compound	symmetry	system	theory	remark	result
tetragonal SnTiCaBaO6	I-4	in the SrCaTiSnO6 lattice	GGA-PBE	-	mean distance to the nearest neighbour 2.099 Å; mean distance from the Ba site to its 12 nearest neighbours 2.832 Å
1T-vanadium disulfide	P-3m1	in the VSe2 lattice	PBE+D3(BJ)	-	mean distance to the nearest neighbour 2.376 Å; mean distance from the S site to its 3 nearest neighbours 2.376 Å
PtNbS4	-	2D sheet, biaxially strained in plane by +1.2%	GGA-PBE	-	mean distance to the nearest neighbour 2.440 Å; height between the outermost atoms 2.806 Å; shortest distance from Nb to its first shell of neighbours 2.470 Å; longest distance from Nb to its first shell of neighbours 2.506 Å
delta-titanium nitride	-	sheared by +5.4% between the [110] and [001] axes	GGA-PBE	-	mean distance to the nearest neighbour 2.125 Å; shortest distance from N to its first shell of neighbours 2.125 Å; longest distance from N to its first shell of neighbours 2.125 Å
cubic CdCr6Ge	Pm-3	(001) in-plane biaxial strain of +1.6%, no out-of-plane cell relaxation	GGA-PBEsol	-	mean distance to the nearest neighbour 2.223 Å; shortest distance from Cr to its first shell of neighbours 2.078 Å; longest distance from Cr to its first shell of neighbours 2.121 Å
TiO2(B)	C2/m	-3% biaxial strain in the (001) plane, other dimensions held	GGA-PBEsol	-	mean distance to the nearest neighbour 1.819 Å; shortest distance from Ti to its first shell of neighbours 1.753 Å; longest distance from Ti to its first shell of neighbours 2.091 Å
antiperovskite Ca3SnO	Pm-3m	+2.25% shear strain between [001] and [110]	r²SCAN	-	mean distance to the nearest neighbour 2.608 Å; shortest distance from Ca to its first shell of neighbours 2.414 Å; longest distance from Ca to its first shell of neighbours 2.414 Å
wurtzite indium nitride	-	sheared by +2.25% between the [11-20] and [0001] axes	GGA-PBEsol	-	mean distance to the nearest neighbour 2.154 Å; shortest distance from In to its first shell of neighbours 2.154 Å; longest distance from In to its first shell of neighbours 2.165 Å
monoclinic Ti2P3I3	Pm	in the Hf2P3I3 lattice	r2SCAN+D3(BJ)	-	mean distance to the nearest neighbour 2.537 Å; mean distance from the Ti site to its first shell of neighbours 2.469 Å
rhombohedral Ga2In2P3As	R3m	+3% strain along the [0001] axis, no transverse cell relaxation	r²SCAN	-	mean distance to the nearest neighbour 2.472 Å; shortest distance from In to its first shell of neighbours 2.531 Å; longest distance from In to its first shell of neighbours 2.675 Å
hexagonal tin carbide	P6_3mc	sheared by +4.5% between the [1-100] and [11-20] axes	GGA-PBEsol	-	mean distance to the nearest neighbour 2.168 Å; shortest distance from C to its first shell of neighbours 2.167 Å; longest distance from C to its first shell of neighbours 2.192 Å
EuSe	Fm-3m	on the lattice of EuS	GGA-PBEsol	-	mean distance to the nearest neighbour 2.857 Å; mean distance from the Se site to its 6 nearest neighbours 2.857 Å
orthorhombic GeCP2H5I3	Amm2	in the SnCP2H5I3 lattice	r²SCAN	-	mean distance to the nearest neighbour 1.787 Å; mean distance from the Ge site to its 2 nearest neighbours 2.675 Å
Y2Ga3AlN6	P3m1	on the lattice of Sc2Ga3AlN6	GGA-PBEsol	-	mean distance to the nearest neighbour 2.108 Å; mean distance from the Y site to its 6 nearest neighbours 2.259 Å
PdTe2	P-3m1	-3% biaxial strain in the (0001) plane, other dimensions held	GGA-PBEsol	-	mean distance to the nearest neighbour 2.663 Å; shortest distance from Pd to its first shell of neighbours 2.663 Å; longest distance from Pd to its first shell of neighbours 2.663 Å
rhombohedral Ga3In2As5	R3m	(0001) in-plane biaxial strain of +3%, no out-of-plane cell relaxation	GGA-PBEsol	-	mean distance to the nearest neighbour 2.524 Å; shortest distance from In to its first shell of neighbours 2.628 Å; longest distance from In to its first shell of neighbours 2.662 Å
trigonal HfSSe	P3m1	sheared by +3% between the [0001] and [1-100] axes	PBE+D3(BJ)	-	mean distance to the nearest neighbour 2.578 Å; shortest distance from Hf to its first shell of neighbours 2.534 Å; longest distance from Hf to its first shell of neighbours 2.671 Å
cubic AlAgCu2	Fm-3m	in the Cu2NiAl lattice	GGA-PBEsol	-	mean distance to the nearest neighbour 2.476 Å; mean distance from the Ag site to its 8 nearest neighbours 2.476 Å
delafossite AgAlO2	R-3m	-3.6% uniaxial strain along [0001], other dimensions held	GGA-PBEsol	-	mean distance to the nearest neighbour 1.930 Å; shortest distance from Al to its first shell of neighbours 1.900 Å; longest distance from Al to its first shell of neighbours 1.900 Å
CdS	P63/mmc	+2% uniaxial strain along [11-20], other dimensions held	GGA-PBEsol	-	mean distance to the nearest neighbour 2.717 Å; shortest distance from S to its first shell of neighbours 2.717 Å; longest distance from S to its first shell of neighbours 2.746 Å
trigonal LuCdKH6	P3m1	in the KMgLuH6 lattice	GGA-PBEsol	-	mean distance to the nearest neighbour 2.020 Å; mean distance from the Cd site to its 6 nearest neighbours 1.963 Å
SiGe	Amm2	+2.4% biaxial strain in the (100) plane, other dimensions held	GGA-PBE	-	mean distance to the nearest neighbour 2.445 Å; shortest distance from Si to its first shell of neighbours 2.422 Å; longest distance from Si to its first shell of neighbours 2.496 Å
monoclinic Pb7SSe3Te3	Cm	sheared by +1.5% between the [100] and [010] axes	r²SCAN	doubtful: the cells may differ in a second way, such as a distortion that only some of them made, so their differences needn't come from the stated change	mean distance to the nearest neighbour 2.999 Å; shortest distance from Se to its first shell of neighbours 2.972 Å; longest distance from Se to its first shell of neighbours 3.365 Å
rhombohedral Ga2InScO6	R3	(0001) in-plane biaxial strain of +3%, no out-of-plane cell relaxation	GGA-PBE	-	mean distance to the nearest neighbour 2.022 Å; shortest distance from Ga to its first shell of neighbours 1.984 Å; longest distance from Ga to its first shell of neighbours 2.236 Å